DFT results

DD-PBE0 gives V_O + 2H defect complex in low-density amorphous InGaZnO₄ (4.75 g cm⁻³) (Fermi level at the conduction band minimum, against ½O2 and ½H2) (remark: a learned potential made the glass; not checked against measurements) a σ(E_f) over sites, q = 0 of 0.47 eV.